{"compound": "Bi2SnSe2Te2", "space_group": "R3m, rhombohedral", "method": "optB86b-vdW", "volume [Å³ per atom]": 31.2}
{"compound": "Sc2Se2Te", "space_group": "Immm, orthorhombic", "method": "DFT-r2SCAN", "volume [Å³ per atom]": 27.0}
{"compound": "Ca2IrGaN", "space_group": "P4/mmm", "method": "DFT-r2SCAN", "volume [Å³ per atom]": 18.9}
{"compound": "ordered Sc0.5Al0.5N", "space_group": "C2/m, monoclinic", "method": "DFT-r2SCAN", "volume [Å³ per atom]": 10.0}
{"compound": "GaInCu2S4", "space_group": "I-4, tetragonal", "method": "WC", "volume [Å³ per atom]": 19.9}
{"compound": "Al9Pt2Sr", "space_group": "P6/mmm, hexagonal", "method": "DFT-r2SCAN", "volume [Å³ per atom]": 19.2}
{"compound": "MgCa3N", "space_group": "Pm-3m, cubic", "method": "optB88-vdW", "volume [Å³ per atom]": 24.7}
{"compound": "MgCN2", "space_group": "R-3m, rhombohedral", "system": "uniaxial strain ∥ [0001]: +1%", "method": "PET-MAD-S 1.6 (machine-learned potential)", "volume [Å³ per atom]": 10.9}